First-principles data

marcasite-type RuTe2 (Pnnm), temperature: 300, bands: hse06, carriers: electrons, doping: 19
functional: perturbation theory (r²SCAN)
ε∞ (AMSET input): 17.7

Mg₂HgSe₃(331̄) surface (#9)
functional: r²SCAN+rVV10
specific surface energy: 0.51 J/m^2

RhBO3 (Cmcm)
functional: r²SCAN
shear elastic modulus: 84 GPa
Young modulus: 221 GPa

TmAuTe₂ (#164)
functional: r²SCAN+rVV10
ΔHf: -0.88 eV per atom

ScZrTi (#187)
functional: r²SCAN
density: 4.80 g/cm3
crystal binding energy relative to isolated atoms: 4.73 eV per atom
total density of states (TDOS) at EF: 0.918 per eV per atom

BaBi2OF10 (P-1)
functional: BSE on r²SCAN
O K-edge XLD: 8.87 Mb
BSE core-exciton binding energy of the first O K-edge peak: 1.3 eV

Ni₃P₂ (#12)
functional: r²SCAN
total magnetic moment per atom: 0.00 μ_B/atom

zinc-blende AlAs (F-43m)
functional: evGW0 from r²SCAN
lowest direct quasiparticle bandgap at the evGW₀ level: 3.29 eV
measured: smallest direct gap 2.9 eV (300 K)

Cs₂CaCdF₆ (#225)
functional: r²SCAN, at 300 K with vibrations
vibrationally corrected r²SCAN volume at 300 K: 18.49 Å^3/atom

RaBeSiS₄ (#23)
functional: HSE
calculated lowest direct bandgap: 4.55 eV

InSb₃O₆ (#4)
functional: r²SCAN+rVV10
V/N: 17.1 Å^3/atom

Sn₁₃O₂₄ (#84)
functional: HSE
calculated band-gap energy: 0.86 eV

KNbO2F2 (Ama2)
functional: r²SCAN
electronic dielectric constant: 3.18
wavenumber of the lowest optical phonon at the Γ point: 32 cm⁻¹
highest zone-centre phonon wavenumber with the longitudinal-optical (LO) correction: 896 cm⁻¹
mean polar phonon frequency: 33 cm⁻¹

Ca₃YO₄ (#166)
functional: r²SCAN
smallest eigenvalue of the plasma frequency tensor: 0.74 eV
median-to-maximum ratio of the plasma frequencies along the three principal axes: 1
fraction of incident solar radiation absorbed by a flat surface: 55 %
daylight transmittance at a film thickness of 10 nm: 84 %
quasi-static Q_LSPR (−ε1/ε2) at 633 nm: 1.86
reflectance (633 nm): 69 %

LaY3Rh3PtSbTe3 (Amm2), temperature: 600, bands: hse06, carriers: holes, doping: 19
functional: perturbation theory (r²SCAN)
ε∞ (AMSET input): 16.8

K5Cu3O4 (Cmc21)
functional: r²SCAN+U
total magnetic moment per atom: 0.00 μ_B/atom

TiGeO₄ (#13)
functional: HSE
V/N: 9.6 Å^3/atom

La2YGa2Al3O12 (I41/acd)
functional: HSE
calculated band-gap energy: 5.48 eV

TlCdSbS3 (Pmn21)
functional: r²SCAN
incompressibility: 20 GPa

Bi₂NiO₆ (#60)
functional: r²SCAN+U
remark: the magnetic order is undecided
largest atom-resolved magnetic moment: 1.70 Bohr magnetons
saturation magnetization: 0.00 T
unsigned degree of spin polarisation at EF: 0.00 %
energy of the lowest non-ferromagnetic order relative to the ferromagnetic state: -6.4 meV per magnetic atom

CoAl₅Te₃O₁₈(112̄1) surface (#150), NM calculation
functional: r²SCAN
remark: may be polar
specific surface energy: 1.69 J/m^2

Mo2GaB (P63/mmc), spin-orbit: if heavy
functional: r²SCAN with the coupling to phonons
Sommerfeld coefficient γ (r2SCAN, SOC-corrected where applicable): 6.38 mJ/(mol K²)

GeSb₄SiO₇(BO₃)₂(100) surface (#1)
functional: r²SCAN
specific surface energy: 0.36 J/m^2

ZnSe (Fm-3m)
functional: r²SCAN
polarization contrast in reflectance at 633 nm: 0 points
mean interband contribution to Im ε between 800 and 2500 nm: 0.0
mean absorption cross section per unit volume of a small sphere in water at wavelengths from 700 to 1350 nm: 0.3 μm² per μm³
mean absorption cross section per unit volume of a small sphere in water at wavelengths from 400 to 700 nm: 2.3 μm² per μm³

Er₂BiThO₄ (#123)
functional: r²SCAN
incompressibility: 100 GPa

CaMg₂WN₄ (#31)
functional: r²SCAN
calculated lowest direct bandgap: 3.91 eV

PrNi₅P₂ (#71)
functional: r²SCAN
intrinsic resistivity at 300 K: 55.0 micro-ohm cm

BiInS2 (P63/mmc)
functional: r²SCAN+rVV10
incompressibility: 67 GPa

ZrCoSn (P-62m)
functional: r²SCAN
signed spin polarisation of the current (majority +, minority −): 0.00 %
minimum plasma energy ħω_p over all directions: 0.86 eV
plasma frequency maximized over polarization directions: 2.81 eV
resistivity–mean free path product: 51.6 10⁻¹⁶ Ω m²
product of bulk resistivity and mean free path along the most favourable axis: 20.7 10⁻¹⁶ Ω m²
resistivity times electron mean free path along the axis where the product is largest: 203.3 10⁻¹⁶ Ω m²

Zr₂GaN (#194)
functional: linear response in r²SCAN
λe-ph: 0.47

Li₂Cd₃Cl₈ (#12)
functional: Boltzmann equation in r²SCAN
relative coherence contribution to the lattice thermal conductivity at 300 K (BTE, r2SCAN): 14.00 %
max/min LTC anisotropy at 300 K (DFT-r2SCAN + BTE): 1.71
300 K lattice thermal conductivity (LTC) in the lowest-κ direction from r2SCAN Boltzmann transport calculations: 1.04 W/(m·K)
average phonon linewidth-to-frequency ratio at 300 K from the Boltzmann transport equation with r2SCAN: 5.50 %
r2SCAN direction-averaged lattice thermal conductivity κL at 300 K: 1.5 W/(m·K)

Cs₆TaVTe₈ (#31)
functional: r²SCAN+rVV10
total magnetic moment per atom: 0.00 μ_B/atom